DFT results

Calculations on the reaction Mo(C6H6)2 → C12H11Mo* + H* (by C-H scission) on bare Cu(111) (0.88 nm² cell) with r2SCAN+rVV10 yield a net Bader charge of the reacting Cu atom at the TS of 0.14 e, a net Bader charge of the reacting C atom at the TS of -0.39 e and a net Bader charge of the reacting H atom at the TS of -0.13 e.